DFT results

r²SCAN on HSE06 geometries run on β-silicon carbide, Si monovacancy paired with O replacing C, 3C polytype, charge +1, spin 3/2, about C3v symmetry, nucleus: C with 4 Si at 1.88 to 1.89 Å, 2.92 Å from the atom with the most spin, mean of 6 alike (remark: a state with opposed spins is lower; not HSE06's ground state; in a test radical the isotropic part was over 25% off the all-electron value) finished: carbon-13 contact hyperfine coupling = 6.82 MHz, ¹³C anisotropic hyperfine parameter b (A∥ = a + 2b) = 1.69 MHz